oxygen-vacancy–nitrogen complex near the interface of o-Hf₀.₅Zr₀.₅O₂(100) grown on a-Al₂O₃, z = 0.0 Å into amorphous Al₂O₃, with z = 0 at interface 1 by r2SCAN meta-GGA (remark: one site in one model; shallow levels aren't counted; includes a wider rearrangement of the stack; a more oxidized form may be more stable; its depth differs with its charge) => lowest-energy charge state with the Fermi level at the valence-band maximum of orthorhombic Hf₀.₅Zr₀.₅O₂ 5 e, stable charge state with the Fermi level at the CBM of orthorhombic Hf₀.₅Zr₀.₅O₂ -1 e
V_O–2H complex near the o-Hf₀.₅Zr₀.₅O₂(100)/a-SiO₂ interface, d = 1.8 Å from interface 1, in the o-Hf₀.₅Zr₀.₅O₂ region by TASK (remark: one site in one model; shallow levels aren't counted; the passivant doesn't stay bonded at the defect; the defect moves or rebonds away from this site) => lowest-energy charge state with the Fermi level at the valence-band maximum of orthorhombic Hf₀.₅Zr₀.₅O₂ 4 e, stable charge state with the Fermi level at the CBM of orthorhombic Hf₀.₅Zr₀.₅O₂ -2 e